GaAlAs$_2$ in the P-4m2 structure with 3.12% substitution of As by S (6.8×10²⁰ cm⁻³), ordered alloy, neutral dopants in a periodic supercell, undoped r2SCAN lattice parameters, without SOC / r2SCAN (remark: the same calculation in HSE06 missed its lab check; the sampled k-points may miss some valleys) / absorption-edge upshift ΔE (undoped host + jellium, same electron concentration n): 0.365 eV / optical mass of the pristine host at the same free-electron density with compensating jellium: 0.329 m0 / Drude plasma frequency of the pristine host with the same electron concentration and a uniform compensating background: 1.69 eV
SiH3N(C(CH3)(NCH(CH3)2))(CH(CH3)2) adsorbed on Cu(111) / r2SCAN+rVV10//rev-vdW-DF2 (remark: the same calculation in rev-vdW-DF2 missed its lab check; a lower, chelated state may have been missed) / adsorbate binding energy (negative = attractive): -1.52 eV / ΔE$_{form}$ (ref. CH$_4$(g), NH$_3$(g), SiH$_4$(g), H$_2$(g)): 5.87 eV
(0001) surface of fluorinated α-Al$_2$O$_3$, 10.2 F atoms/nm², reaction AlI* + F* + HI(g) → AlI2* + HF(g) at a top Al atom (originally bonded to 3 F and 3 O), rebuilt surface, 1.37 nm² simulation cell / rev-vdW-DF2//r2SCAN+rVV10 (remark: not checked against measurements; a state may be metastable; the surface has many rebuilt forms, and lower ones may exist) / reaction energy for uptake of the ligand: 0.64 eV
(2×1) reconstruction of clean Si(001), reaction Si3H8(g) → SiH(SiH3)2* + H* (dissociative adsorption) at facing atoms of two dimer rows (bare Si and bare Si), in-plane supercell area of 2.36 nm² / HSE06-D3(BJ)//r2SCAN+rVV10 (remark: not checked against measurements) / E(pre-reaction complex) − E(surface) − E(gas-phase reactant): -1.04 eV
CaO in Fm-3m, [111] tensile deformation with full transverse and shear relaxation / r2SCAN (remark: past the first instability in r2SCAN) / length of the most stretched Ca–O bond at 20% tensile strain: 2.538 Å / length of the most stretched Ca–O bond at 22.5% tensile strain: 2.563 Å / length of the most stretched Ca–O bond at 25% tensile strain: 2.589 Å / length of the most stretched Ca–O bond at 27.5% tensile strain: 2.617 Å / length of the most stretched Ca–O bond at 30% tensile strain: 2.646 Å / length of the most stretched Ca–O bond at 32.5% tensile strain: 2.675 Å
amorphous phase of In-Ga-Zn-O with 2:1:3 cation stoichiometry, O atom (bonded to 1 In, 1 Ga and 2 Zn; 3.19 Å from the defect) at an O vacancy holding one H (charge +1; as H on metal; the missing O was bonded to 3 In and 1 Zn; nearest metals In at 2.0 Å, Zn at 2.3 Å, In at 2.4 Å, In at 2.5 Å and Zn at 2.8 Å) / r2SCAN (remark: not checked against measurements; a learned potential made the glass; without the cell's charged background, about 0.2 eV higher per unit of positive charge; with the core hole its sign may differ) / initial-state contribution to the O 1s binding energy shift from the average over O atoms in the defect-free film: -0.12 eV / initial-state O 1s core-level binding energy shift relative to the same atom in the defect-free structure: 0.14 eV
Ni(CH3N(CH3)CH2C(CH3)O)(dmap) adsorbed on Al-terminated NiAl(100), dmap: 1-dimethylamino-2-propoxide / rev-vdW-DF2 (remark: close to its periodic image, so may depend on the cell's size) / sum of net atomic Bader charges over the adsorbate: -3.48 e / work function shift on adsorption at 1 adsorbate per 1.49 nm²: -1.30 eV / highest harmonic vibrational frequency of the adsorbate: 3069 1/cm
m-O$_2$Zr, $\mathrm{Ti_{Zr}}$–$\mathrm{Ca_{Zr}}$, charge -1, spin 1/2, about C1 symmetry, nucleus: Ti with 6 O at 1.84 to 2.15 Å, part of the defect, 2.83 Å from the atom with the most spin / r2SCAN on HSE06 geometries (remark: not checked against measurements; this charge is never the stable one) / nuclear quadrupole coupling constant C$_Q$ of ⁴⁷Ti: -18.8 MHz
GaP in F-43m, As on Ga's site at the Ga core of the 90° Shockley partial, Burgers vector 1/6⟨112⟩, line along ⟨110⟩, glide plane (111), core structure: glide set, with the double-period reconstruction, one defect per 15.4 Å of line / r2SCAN (remark: this method missed its lab check in Si) / binding energy to the dislocation in charge state 0 (positive = attractive): 1.45 eV
Ge(100)-(2×1) passivated with one Br per dimer atom (two per dimer), etch step F(g) → F (on its neighbour Ge), with none of the surface's bonds parted (the first reaction of F• near the Ge-Ge back bond of (*Ge)2GeBr2; once the site has reacted with 1 Br2), surface area of 1.28 nm² per cell / r2SCAN+rVV10 (remark: not checked against measurements; includes the strain of a crowded layer; its electronic state is in doubt; one ligand starts as a bridge to another atom) / E(product) − E(separated reactants): -2.77 eV
additional S atom in a-MoN, averaged over cells, excluding ZPE / r2SCAN (remark: not checked against measurements; a most stable site has a host atom moved to another place, and a lower one may have been missed; a cell of the glass isn't fully settled; a learned potential made the glass) / solution energy E$_{sol}$ at the lowest-energy site (per atom, referenced to triplet S$_2$ gas): -1.31 eV
initially bare GaAs(110), after adsorbing 4.4 F per nm², removal of one surface atom as AsF3(g), 1.35 nm² cell / HSE06//r2SCAN+rVV10 (remark: not checked against measurements; a rebuilt layer, which a real surface needn't reach; an upper bound) / E$_{rem}$, lowest value among the sites found, any ligands sourced from the surface: 4.10 eV